Computed values

With DFT (LDA), we obtain for S4Se2W3 (No. 156) a calculated largest spacing between adjacent energy levels near the Fermi level of 0.624 eV and a calculated HOMO-LUMO energy gap ΔEHL of 0.624 eV.